BaSrCa2F8 (I4/mmm); r2SCAN meta-GGA; heat of formation -4.19 eV/atom
t-BaSnF4; r2SCAN+rVV10; heat of formation -3.40 eV/atom
Pr3Sm2Ge3 (P4/m); r2SCAN meta-GGA; heat of formation -0.80 eV/atom
Mg3In4N6 (P-3m1); r2SCAN meta-GGA; heat of formation -0.34 eV/atom
Zr3Ru2Pb2 (I4/mmm); GGA-PBEsol; heat of formation -0.33 eV/atom
orthorhombic PbBi2Nb2O9; r2SCAN meta-GGA; heat of formation -2.16 eV/atom
Hg3ZnTe4 (P-43m); r2SCAN+rVV10; heat of formation -0.25 eV/atom
Li2Mg5N4 (I-42m); r2SCAN meta-GGA; heat of formation -0.78 eV/atom